{"formula": "Na2UMo2O10", "sg": "P212121", "xc": "r²SCAN", "Vzz(U) [×10²¹ V/m²]": 95.8, "(Vxx − Vyy)/Vzz at the U site": 0.11}